We ran an optimally tuned hybrid with spin-orbit coupling on Ba2TiO4 (#70) and found that its computed bandgap energy is 6.03 eV.
When Hf3Zr3N8 (R-3m) is calculated with hybrid DFT (HSE06), the computed bandgap energy is 1.74 eV.
We ran hybrid DFT (HSE06) on Cs2LiAlH6 (#164) and found that its computed bandgap energy is 3.74 eV.
When K2(BF4)Cl (#115) is calculated with DD-r²SCANH, the computed bandgap energy is 9.26 eV.
We ran DFT (r2SCAN) on defect chalcopyrite HgGa2Te4 (#82) and found that its computed bandgap energy is 1.11 eV.
We ran r²SCAN+rVV10 on AgHgSCl (#55) and found that its computed bandgap energy is 1.49 eV.
We ran hybrid DFT (HSE06) on HfTaTeI7 (P-1) and found that its computed bandgap energy is 0.94 eV.
We ran hybrid DFT (HSE06) on Li2BaHfSi2O8 (C2/m) and found that its computed bandgap energy is 5.93 eV.